DFT results

gallium aluminum oxide GaAlO3 (R32) | DFT-r2SCAN (remark: doubtful: it includes the strain energy of another functional's geometry) | E_form: -2.66 eV atom⁻¹
Tl3ClBr2 (P-6m2), (0001) biaxial strain, ε = +1.2% | DFT-PBE | electron effective mass m*: 0.29 m_0
strontium hafnium lead oxide Sr2HfPbO6 (Fm-3m) | DFT-PBEsol | Poisson's ratio νH in the Hill approximation: 0.287 | longitudinal sound velocity vl (polycrystalline): 5.737 km/s | transverse acoustic velocity vT in polycrystalline form: 3.137 km/s | Debye temperature from elastic wave velocities: 428.4 K
potassium bismuth titanium oxide KBiTi2O6 (I-42m) | r2SCAN+rVV10 | cell volume per atom: 11.7 Å³/atom
diplatinum silicide (P6_3/mmc), at 10 GPa | DFT-PBEsol | density of electronic states g(E) within roughly 0.2 eV on either side of the Fermi level: 0.435 states/eV per atom
strontium lead zirconium oxide SrPbZr2O6 (Pmm2) | DFT (LDA) | calculated minimum vertical band gap: 3.437 eV
intermetallic LaPd (Cmcm) | DFT-PBE | cell volume per atom: 26.0 Å³/atom
BaSrTi2O6 (Amm2), +4.5% biaxial strain in the (001) plane | PET-OMat-S (machine-learned potential) | E(ε) − E(0): 45.08 meV/atom | average in-plane stress (σxx + σyy)/2 (tensile > 0): 11.21 GPa
CdPTe3 (R-3), under +1.8% shear between [1-100] and [11-20] | rev-vdW-DF2 | mean nearest-neighbor separation: 2.542 Å | minimum first-shell distance around Te: 2.480 Å | maximum first-shell bond length around tellurium: 2.488 Å
titanium nitride (Fm-3m), at the lattice parameters of ZrN | DFT (LDA) (remark: without LO-TO splitting) | highest phonon wavenumber at q = 0 (without LO–TO splitting): 276 cm^-1
potassium iridium chromium fluoride K6IrCrF12 (R-3m), at 8 GPa | DFT-PBE | relative volume change: -13.48 %
cadmium manganese chloride CdMnCl4, nanosheet, uniaxial ΔL/L0 = -2% along the in-plane direction orthogonal to a shortest lattice vector | DFT-PBEsol | CBM depth below vacuum: 4.33 eV
CuAlSi2O6 (C2/c) | DFT-PBEsol | E_form: -2.51 eV atom⁻¹
lutetium ruthenium iron silicide Lu2Ru3Fe3Si4 (P2/m) | DFT-PBEsol | density of electronic states g(E) within roughly 0.4 eV on either side of the Fermi level: 0.788 states/eV per atom | near-EF spin polarization: -34.14 % | largest local spin magnetic moment μ_spin: 1.403 μB
PbSi3C2Ge2 (Amm2), at 10 GPa | DFT-PBEsol | unit-cell edge length a: 3.727 Å | unit-cell parameter b: 6.288 Å | lattice parameter c: 10.62 Å | theoretical density: 6.149 g/cm^3 | mean nearest-neighbor separation: 2.037 Å | mean distance between the lead site and the 2 closest atoms: 2.224 Å
Sb6S2Se3Te4 (Cm) | PBE+D3(BJ) | minimum first-shell distance around Se: 2.781 Å | maximum first-shell bond length around selenium: 2.823 Å